At the r²SCAN level, the neutral Sc self-interstitial in Sc$_{4}$SbTe$_{3}$ in Cmmm, No. 65 (32-atom cell) shows an average DOS within approximately ±0.4 eV of the Fermi level of 0.681 states/eV per atom.
At the r²SCAN level, GaZnBa in P$\bar{6}$m2, No. 187 shows an average DOS within approximately ±0.4 eV of the Fermi level of 0.762 states/eV per atom.
At the PBEsol level, Ag on the Rh site in AuRh$_{2}$La$_{5}$ in Fmmm, No. 69 (1 in 8) shows an average DOS within approximately ±0.4 eV of the Fermi level of 1.093 states/eV per atom.
At the r²SCAN level, Zr$_{5}$Sb$_{4}$ in P6$_{3}$/mcm, No. 193 shows an average DOS within approximately ±0.4 eV of the Fermi level of 0.558 states/eV per atom.
At the r²SCAN level, Lu on the Sc site (site 1 of 3) in Au$_{4}$RuSc$_{5}$ in P4/mmm, No. 123 (5% Lu) (remark: doubtful: the k-mesh, or the interpolation on it, may be too coarse) shows an average DOS within approximately ±0.4 eV of the Fermi level of 0.622 states/eV per atom.
At the BEEF-vdW level, YbSb2O4Br in P4/mmm shows an average DOS within approximately ±0.4 eV of the Fermi level of 0.294 states/eV per atom.
According to PBEsol, Nb3W5Mo8 in Cmmm has an average DOS within approximately ±0.4 eV of the Fermi level of 0.514 states/eV per atom, a G$_{Hill}$ of 121.9 GPa, a VRH Young's modulus of 318.3 GPa and a Poisson's ratio (Hill) of 0.306.
According to optPBE-vdW, Cu$_{3}$AgTi$_{2}$ in P3m1, No. 156 has an average DOS within approximately ±0.4 eV of the Fermi level of 0.760 states/eV per atom.
At the HSEsol level, AuCuSn3 in P-1 shows an average DOS within approximately ±0.4 eV of the Fermi level of 0.370 states/eV per atom.
At the r2SCAN+rVV10 level, Ru substituting for Ir in Ti3IrO in Cmcm (1 in 6) shows an average DOS within approximately ±0.4 eV of the Fermi level of 0.614 states/eV per atom.
At the PBEsol level, L12 Cu$_{3}$Au in Pm$\bar{3}$m, No. 221 shows an average DOS within approximately ±0.4 eV of the Fermi level of 0.295 states/eV per atom.
At the r²SCAN level, Bi on the Ge site (site 1 of 5) in Sn$_{4}$Si$_{4}$C$_{3}$Ge$_{5}$ in P1, No. 1 (1 in 10) shows an average DOS within approximately ±0.4 eV of the Fermi level of 0.138 states/eV per atom.
According to rMS-RPBEl, a neutral Zr vacancy in Hf3ZrN4 in R3m (32-atom cell) has an average DOS within approximately ±0.4 eV of the Fermi level of 0.313 states/eV per atom.
According to HSE06, Re on the Si site in iron disilicide in P4/mmm, No. 123 (1 in 16) has an average DOS within approximately ±0.4 eV of the Fermi level of 0.215 states/eV per atom.
At the N12 level, Hf on the W site in Pt$_{2}$CoW in I4/mmm, No. 139 (1 in 9) shows an average DOS within approximately ±0.4 eV of the Fermi level of 1.025 states/eV per atom, a spin polarization P close to the Fermi level of -23.83 %, a total spin moment per cell of 4.746 μB and a maximum local spin moment of 0.899 μB.
According to WC, Te on the Bi site in BiZnCu in F$\bar{4}$3m, No. 216 (12.5% Te) has an average DOS within approximately ±0.4 eV of the Fermi level of 0.320 states/eV per atom.